Simulation summary

gaseous HfCl(OEt), name: chloro(ethoxo)hafnium
functional: binary-encounter-Bethe (BEB) theory on G0W0 levels//ωB97X-D3(BJ)
remark: not checked against measurements; the spin-orbit correction may lower a closed shell slightly too much
peak electron-impact total ionization cross section (TICS): 16.4 Å²
E(σ<sub>max</sub>) for electron-impact ionization: 68 eV

gaseous Ta(OMe)3, name: trimethoxotantalum
functional: binary-encounter-Bethe (BEB) theory on G0W0 levels//ωB97X-D3(BJ)
remark: not checked against measurements
peak electron-impact total ionization cross section (TICS): 21.2 Å²
E(σ<sub>max</sub>) for electron-impact ionization: 73 eV

gaseous In(C5Me5)Me, name: methyl(pentamethylcyclopentadienyl)indium
functional: binary-encounter-Bethe (BEB) theory on G0W0 levels//ωB97X-D3(BJ)
remark: this method missed its lab check
peak electron-impact total ionization cross section (TICS): 36.1 Å²

gaseous GeCl4(PMe3), name: tetrachloro(trimethylphosphine)germanium
functional: binary-encounter-Bethe (BEB) theory on G0W0 levels//ωB97X-D3(BJ)
remark: this method missed its lab check
peak electron-impact total ionization cross section (TICS): 30.5 Å²

gaseous HfCl(OMe)2, name: chlorodimethoxohafnium
functional: binary-encounter-Bethe (BEB) theory on G0W0 levels//ωB97X-D3(BJ)
remark: not checked against measurements
peak electron-impact total ionization cross section (TICS): 18.0 Å²
E(σ<sub>max</sub>) for electron-impact ionization: 74 eV

gaseous Zr(OtBu)3, name: tris(tert-butoxo)zirconium
functional: binary-encounter-Bethe (BEB) theory on G0W0 levels//ωB97X-D3(BJ)
remark: not checked against measurements
peak electron-impact total ionization cross section (TICS): 46.3 Å²
E(σ<sub>max</sub>) for electron-impact ionization: 74 eV

gaseous ScBr2(NH2), name: amidodibromoscandium
functional: binary-encounter-Bethe (BEB) theory on G0W0 levels//ωB97X-D3(BJ)
remark: not checked against measurements
peak electron-impact total ionization cross section (TICS): 15.2 Å²
E(σ<sub>max</sub>) for electron-impact ionization: 64 eV

gaseous SnMe3(Me-amd), name: (N,N'-dimethylacetamidinato)trimethyltin
functional: binary-encounter-Bethe (BEB) theory on G0W0 levels//ωB97X-D3(BJ)
remark: this method missed its lab check
peak electron-impact total ionization cross section (TICS): 30.5 Å²

gaseous SO2H2, name: dihydridodioxosulfur
functional: binary-encounter-Bethe (BEB) theory on G0W0 levels//ωB97X-D3(BJ)
remark: this method missed its lab check
peak electron-impact total ionization cross section (TICS): 6.59 Å²

gaseous SnEtCl2, name: dichloro(ethyl)tin
functional: binary-encounter-Bethe (BEB) theory on G0W0 levels//ωB97X-D3(BJ)
remark: this method missed its lab check
peak electron-impact total ionization cross section (TICS): 17.2 Å²

gaseous GeMeBr, name: bromo(methyl)germanium
functional: binary-encounter-Bethe (BEB) theory on Hartree-Fock orbitals with an ωB97M-V threshold
remark: this method missed its lab check
peak electron-impact total ionization cross section (TICS): 10.8 Å²

gaseous Bi(SiH3), name: (silyl)bismuth
functional: binary-encounter-Bethe (BEB) theory on G0W0 levels//ωB97X-D3(BJ)
remark: this method missed its lab check
peak electron-impact total ionization cross section (TICS): 10.6 Å²

gaseous Ni(OH)(Me-amd), name: (N,N'-dimethylacetamidinato)(hydroxo)nickel
functional: binary-encounter-Bethe (BEB) theory on G0W0 levels//ωB97X-D3(BJ)
remark: not checked against measurements
peak electron-impact total ionization cross section (TICS): 20.7 Å²
E(σ<sub>max</sub>) for electron-impact ionization: 86 eV

gaseous SnH3Ph, name: trihydrido(phenyl)tin
functional: binary-encounter-Bethe (BEB) theory on Hartree-Fock orbitals with an ωB97M-V threshold
remark: this method missed its lab check
peak electron-impact total ionization cross section (TICS): 17.4 Å²

gaseous Ta(NtBu)F3, name: (tert-butylimido)trifluorotantalum
functional: binary-encounter-Bethe (BEB) theory on G0W0 levels//ωB97X-D3(BJ)
remark: not checked against measurements
peak electron-impact total ionization cross section (TICS): 20.8 Å²
E(σ<sub>max</sub>) for electron-impact ionization: 86 eV

gaseous InMe(nPr), name: methyl(propyl)indium
functional: binary-encounter-Bethe (BEB) theory on Hartree-Fock orbitals with an ωB97M-V threshold
remark: this method missed its lab check
peak electron-impact total ionization cross section (TICS): 15.8 Å²

gaseous ZnCl2(NMe3), name: dichloro(trimethylamine)zinc
functional: binary-encounter-Bethe (BEB) theory on Hartree-Fock orbitals with an ωB97M-V threshold
remark: this method missed its lab check
peak electron-impact total ionization cross section (TICS): 18.6 Å²

gaseous PhNMe2, name: N,N-dimethylaniline
functional: binary-encounter-Bethe (BEB) theory on G0W0 levels//ωB97X-D3(BJ)
remark: this method missed its lab check
peak electron-impact total ionization cross section (TICS): 22.9 Å²

gaseous AsMe3, name: trimethylarsine
functional: binary-encounter-Bethe (BEB) theory on G0W0 levels//ωB97X-D3(BJ)
remark: this method missed its lab check
peak electron-impact total ionization cross section (TICS): 14.2 Å²

gaseous HfFCl2, name: dichlorofluorohafnium
functional: binary-encounter-Bethe (BEB) theory on G0W0 levels//ωB97X-D3(BJ)
remark: not checked against measurements
peak electron-impact total ionization cross section (TICS): 12.0 Å²
E(σ<sub>max</sub>) for electron-impact ionization: 73 eV

gaseous GeH2(NMe2), name: (dimethylamido)dihydridogermanium
functional: binary-encounter-Bethe (BEB) theory on Hartree-Fock orbitals with an ωB97M-V threshold
remark: this method missed its lab check
peak electron-impact total ionization cross section (TICS): 12.0 Å²

gaseous AsH(OiPr)2, name: diisopropoxyarsine
functional: binary-encounter-Bethe (BEB) theory on G0W0 levels//ωB97X-D3(BJ)
remark: this method missed its lab check
peak electron-impact total ionization cross section (TICS): 25.1 Å²

gaseous SiHCl2Br, name: bromodichlorosilane
functional: binary-encounter-Bethe (BEB) theory on G0W0 levels//ωB97X-D3(BJ)
remark: this method missed its lab check
peak electron-impact total ionization cross section (TICS): 13.9 Å²

gaseous ZnMe(NMe2), name: (dimethylamido)(methyl)zinc
functional: binary-encounter-Bethe (BEB) theory on Hartree-Fock orbitals with an ωB97M-V threshold
remark: this method missed its lab check
peak electron-impact total ionization cross section (TICS): 13.9 Å²